Simulation summary

## CoSi (space group P213), Si-rich by 0.2 at.%
RPBE + dilute-defect thermodynamics results
remark: the same calculation in r2SCAN missed its lab check on diffusion in compounds
effective activation energy at 300 °C of diffusion by the Co vacancy, formation plus migration: 3.05 eV
effective activation energy at 300 °C of diffusion by the Si vacancy, formation plus migration: 3.60 eV
effective activation energy at 300 °C of diffusion by the Co antisite-vacancy pair, formation plus migration: 6.98 eV
effective activation energy at 300 °C of diffusion by the Si antisite-vacancy pair, formation plus migration: 4.35 eV
effective activation energy at 300 °C of diffusion by the Co interstitial, formation plus migration: 6.42 eV
effective activation energy at 300 °C of diffusion by the Si interstitial, formation plus migration: 5.37 eV

## CoSi2 (space group Fm-3m), Co-rich by 0.2 at.%
PBEsol + dilute-defect thermodynamics results
remark: the same calculation in r2SCAN missed its lab check on diffusion in compounds
effective activation energy at 300 °C of diffusion by the Co vacancy, formation plus migration: 3.86 eV
effective activation energy at 300 °C of diffusion by the Si vacancy, formation plus migration: 3.95 eV
effective activation energy at 300 °C of diffusion by the Si antisite-vacancy pair, formation plus migration: 4.89 eV
effective activation energy at 300 °C of diffusion by the divacancy, formation plus migration: 4.31 eV
effective activation energy at 300 °C of diffusion by the Co interstitial, formation plus migration: 2.54 eV
effective activation energy at 300 °C of diffusion by the Si interstitial, formation plus migration: 4.26 eV